| Formula | Case | Theory | Remark | Vertical transition level for charge -1 to 0 above the VBM of 4H-SiC [eV] | Ionic relaxation energy in charge state 0 after a vertical transition from charge state -1 [eV] | Mass-weighted distortion ΔQ (0/-1) [amu^½ Å] |
|---|---|---|---|---|---|---|
| interstitial hydrogen close to the interface of nitridated SiO2 on the polar faces of 4H-SiC | 1.0 Å into the 4H-SiC from interface 1, the Si face, (0001), of 4H-SiC against nitrided SiO2, bonded to 1 C + 1 Si at charge +1, bonded to 2 Si at charge -1 | DFT-HSE06 | one site in one model; a metastable level; its depth differs with its charge; this method missed its lab check; includes rebonding | 0.52 | 1.18 | 5.2 |